Calculated properties

Formula	Case	Theory	Remark	Result
non-crystalline TiO₂ with 4.1 surface OH groups per square nanometer	(2,4-dimethylpentadienyl)(ethylcyclopentadienyl)ruthenium adsorbed, 1.46 nm² cell	transition-state theory on r²SCAN+rVV10	not checked against measurements; one patch of a glass that a learned potential made	Arrhenius Ea for molecular desorption at 250 °C 1.29 eV; log10 of the desorption prefactor of the molecularly adsorbed species in s⁻¹ at 250 °C 17.9; log10 k_des (k_des in s⁻¹) for desorption of the intact molecule at 150 °C 2.5; log10 k_des (k_des in s⁻¹) for desorption of the intact molecule at 250 °C 5.5; log10 k_des (k_des in s⁻¹) for desorption of the intact molecule at 350 °C 7.5; log10 k_des (k_des in s⁻¹) for desorption of the intact molecule at 450 °C 8.9
amorphous HfO2 with 6.7 OH per nm²	(cyclopentadienyl)tris(dimethylamido)hafnium adsorbed on a full inhibitor layer of pivalic acid (bound by tBuCOOH + OH* → C5H9O2* + H2O; 3.3 per nm²), less one molecule per cell,, 1.19 nm² cell	transition-state theory on ωB97M-V//r²SCAN+rVV10	not checked against measurements; one patch of a glass that a learned potential made; with estimated vibrations	Arrhenius Ea for molecular desorption at 250 °C 1.15 eV; log10 k_des (k_des in s⁻¹) for desorption of the intact molecule at 150 °C 5.4; log10 k_des (k_des in s⁻¹) for desorption of the intact molecule at 250 °C 8.0; log10 k_des (k_des in s⁻¹) for desorption of the intact molecule at 350 °C 9.8
hydroxylated monoclinic ZrO₂(1̄11) with 4.5 bridging OH nm⁻²	MoO2Cl2 adsorbed on a full inhibitor layer of ethanol (bound by EtOH + OH* → C2H5O* + H2O; 4.5 per nm²), less one molecule per cell,, 1.33 nm² cell	transition-state theory on rev-vdW-DF2//r²SCAN+rVV10	not checked against measurements; with estimated vibrations	Arrhenius Ea for molecular desorption at 400 °C 1.62 eV; log10 k_des (k_des in s⁻¹) for desorption of the intact molecule at 250 °C 3.0; log10 k_des (k_des in s⁻¹) for desorption of the intact molecule at 400 °C 6.5; log10 k_des (k_des in s⁻¹) for desorption of the intact molecule at 550 °C 8.7
Cu native-oxide surrogate, Cu₂O(100) with 5.6 bridging OH per square nanometer	tricarbonyl(1,3-cyclohexadiene)ruthenium adsorbed, 1.43 nm² cell	transition-state theory on rev-vdW-DF2//r²SCAN+rVV10	not checked against measurements	Arrhenius Ea for molecular desorption at 250 °C 0.48 eV; log10 k_des (k_des in s⁻¹) for desorption of the intact molecule at 150 °C 11.9; log10 k_des (k_des in s⁻¹) for desorption of the intact molecule at 250 °C 13.0
non-crystalline SiO₂ with 4.1 surface OH groups per square nanometer	tetrakis(dimethylamido)hafnium adsorbed on a full inhibitor layer of 2,2,6,6-tetramethyl-3,5-heptanedione (enol) (bound by Hthd + OH* → C11H19O2* + H2O; 1.4 per nm²), 1.45 nm² cell	transition-state theory on ωB97M-V//r²SCAN+rVV10	not checked against measurements; one patch of a glass that a learned potential made; the reference layer relaxed to a lower form; the slab has a lower form; with estimated vibrations	Arrhenius Ea for molecular desorption at 250 °C 0.90 eV; log10 k_des (k_des in s⁻¹) for desorption of the intact molecule at 150 °C 8.3; log10 k_des (k_des in s⁻¹) for desorption of the intact molecule at 250 °C 10.4; log10 k_des (k_des in s⁻¹) for desorption of the intact molecule at 350 °C 11.8
bare TiN(100)	tricarbonyl(cycloheptatriene)molybdenum adsorbed on a full inhibitor layer of butanal (bound by butanal → C4H7O* + ½ H2; 5.6 per nm²), less one molecule per cell,, 1.78 nm² cell	transition-state theory on optB88-vdW//r²SCAN+rVV10	not checked against measurements; with estimated vibrations	Arrhenius Ea for molecular desorption at 250 °C 0.71 eV; log10 k_des (k_des in s⁻¹) for desorption of the intact molecule at 150 °C 9.5; log10 k_des (k_des in s⁻¹) for desorption of the intact molecule at 250 °C 11.1; log10 k_des (k_des in s⁻¹) for desorption of the intact molecule at 350 °C 12.2
bare Ru(0001) slab	HCOOH adsorbed, 1.01 nm² cell	transition-state theory on r²SCAN+rVV10	-	Arrhenius Ea for molecular desorption at 250 °C 0.94 eV; log10 of the desorption prefactor of the molecularly adsorbed species in s⁻¹ at 250 °C 16.7; log10 k_des (k_des in s⁻¹) for desorption of the intact molecule at 150 °C 5.4; log10 k_des (k_des in s⁻¹) for desorption of the intact molecule at 250 °C 7.6; log10 k_des (k_des in s⁻¹) for desorption of the intact molecule at 350 °C 9.0; log10 k_des (k_des in s⁻¹) for desorption of the intact molecule at 450 °C 10.0
a-Si₃N₄ slab terminated by NH₂ (4.3 nm⁻²) and NH (4.3 nm⁻²)	RuO4 adsorbed on a full inhibitor layer of butyltrihydroxysilane (bound by Si(nBu)(OH)3 + NH2* → SiC4H11O3* + NH3; 3.4 per nm²), less one molecule per cell,, 1.16 nm² cell	transition-state theory on rev-vdW-DF2//r²SCAN+rVV10	not checked against measurements; one patch of a glass that a learned potential made; the reference layer relaxed to a lower form; the slab has a lower form; with estimated vibrations	Arrhenius Ea for molecular desorption at 250 °C 0.63 eV; log10 k_des (k_des in s⁻¹) for desorption of the intact molecule at 150 °C 7.8; log10 k_des (k_des in s⁻¹) for desorption of the intact molecule at 250 °C 9.3; log10 k_des (k_des in s⁻¹) for desorption of the intact molecule at 350 °C 10.3
bare Mo(110) slab	CF3COOH adsorbed, 1.12 nm² cell	transition-state theory on optB88-vdW//r²SCAN+rVV10	not checked against measurements	Arrhenius Ea for molecular desorption at 250 °C 2.13 eV; log10 k_des (k_des in s⁻¹) for desorption of the intact molecule at 150 °C -6.9; log10 k_des (k_des in s⁻¹) for desorption of the intact molecule at 250 °C -2.0; log10 k_des (k_des in s⁻¹) for desorption of the intact molecule at 350 °C 1.3; log10 k_des (k_des in s⁻¹) for desorption of the intact molecule at 450 °C 3.6
bare Cu(111) slab	bis(cyclopentadienyl)ruthenium adsorbed on a full inhibitor layer of acetylacetone (enol) (bound by Hacac → C5H7O2* + ½ H2; 2.7 per nm²), less one molecule per cell,, 1.48 nm² cell	transition-state theory on rev-vdW-DF2//r²SCAN+rVV10	not checked against measurements; with estimated vibrations	Arrhenius Ea for molecular desorption at 250 °C 0.72 eV; log10 k_des (k_des in s⁻¹) for desorption of the intact molecule at 150 °C 7.6; log10 k_des (k_des in s⁻¹) for desorption of the intact molecule at 250 °C 9.3; log10 k_des (k_des in s⁻¹) for desorption of the intact molecule at 350 °C 10.4
bare W(110) slab	H2 adsorbed on a full inhibitor layer of 3-hexyne (bound by hexyne → C6H9* + ½ H2; 3.4 per nm²), 1.48 nm² cell	transition-state theory on rev-vdW-DF2//r²SCAN+rVV10	r2SCAN+rVV10 missed its lab check on layers' densities and losses	Arrhenius Ea for molecular desorption at 250 °C 0.24 eV; log10 k_des (k_des in s⁻¹) for desorption of the intact molecule at 150 °C 12.1; log10 k_des (k_des in s⁻¹) for desorption of the intact molecule at 250 °C 12.6; log10 k_des (k_des in s⁻¹) for desorption of the intact molecule at 350 °C 13.0
non-crystalline Al₂O₃ with 7.2 surface OH groups per square nanometer	dichlorobis(cyclopentadienyl)hafnium adsorbed, 1.11 nm² cell	transition-state theory on r²SCAN+rVV10	not checked against measurements; one patch of a glass that a learned potential made; the slab has a lower form	Arrhenius Ea for molecular desorption at 250 °C 1.28 eV; log10 of the desorption prefactor of the molecularly adsorbed species in s⁻¹ at 250 °C 18.5; log10 k_des (k_des in s⁻¹) for desorption of the intact molecule at 150 °C 3.2; log10 k_des (k_des in s⁻¹) for desorption of the intact molecule at 250 °C 6.2; log10 k_des (k_des in s⁻¹) for desorption of the intact molecule at 350 °C 8.1; log10 k_des (k_des in s⁻¹) for desorption of the intact molecule at 450 °C 9.5
NH₂/NH₃-terminated AlN(0001), with NH₂ on 3/4 and NH₃ on 1/4 of the topmost Al atoms	MoCl5 adsorbed, 1.00 nm² cell	transition-state theory on HSE06-D3(BJ)//r²SCAN+rVV10	not checked against measurements; includes a surface proton's move; the polar slab has an unscreened field	Arrhenius Ea for molecular desorption at 250 °C 1.63 eV; log10 k_des (k_des in s⁻¹) for desorption of the intact molecule at 150 °C 0.1; log10 k_des (k_des in s⁻¹) for desorption of the intact molecule at 250 °C 3.9; log10 k_des (k_des in s⁻¹) for desorption of the intact molecule at 350 °C 6.4; log10 k_des (k_des in s⁻¹) for desorption of the intact molecule at 450 °C 8.2
clean C54-TiSi₂(001) surface	tetrakis(ethylmethylamido)hafnium adsorbed, 1.57 nm² cell	transition-state theory on r²SCAN+rVV10	not checked against measurements; includes a rearrangement of the surface; the slab has a lower form	Arrhenius Ea for molecular desorption at 250 °C 3.14 eV; log10 of the desorption prefactor of the molecularly adsorbed species in s⁻¹ at 250 °C 23.2; log10 k_des (k_des in s⁻¹) for desorption of the intact molecule at 150 °C -14.2; log10 k_des (k_des in s⁻¹) for desorption of the intact molecule at 250 °C -7.1; log10 k_des (k_des in s⁻¹) for desorption of the intact molecule at 350 °C -2.2; log10 k_des (k_des in s⁻¹) for desorption of the intact molecule at 450 °C 1.2
non-crystalline Ta₂O₅ with 4.7 surface OH groups per square nanometer	tetrakis(dimethylamido)hafnium adsorbed on a full inhibitor layer of trimethoxy(propyl)silane (bound by Si(nPr)(OMe)3 + H* → SiC5H13O2* + CH4O; 1.6 per nm²), 1.27 nm² cell	transition-state theory on r²SCAN+rVV10	not checked against measurements; one patch of a glass that a learned potential made; the slab has a lower form; with estimated vibrations	Arrhenius Ea for molecular desorption at 250 °C 0.79 eV; log10 of the desorption prefactor of the molecularly adsorbed species in s⁻¹ at 250 °C 19.1; log10 k_des (k_des in s⁻¹) for desorption of the intact molecule at 150 °C 9.7; log10 k_des (k_des in s⁻¹) for desorption of the intact molecule at 250 °C 11.5; log10 k_des (k_des in s⁻¹) for desorption of the intact molecule at 350 °C 12.7